DFT results

Pd₂Ni₉B₁₀ (C2/m, No. 12)
functional: GGA-PBEsol
magnetization M: 0.0 μB per atom